Simulation summary

Compound; Case; Theory; one third of the trace of the static dielectric tensor at fixed strain; Lowest eigenvalue of the clamped static dielectric tensor; Intermediate principal static dielectric constant at constant strain; Largest principal static relative permittivity ε^S
O-deficient, Cr-doped monoclinic HfO₂ (P21/c), 6.25% of cation sites holding Cr and 1.56% of O sites empty for charge neutrality; stress-free, one quasi-random Hf30Cr2O63 cell; PBEsol; 18.4; 15.3; 18.6; 21.2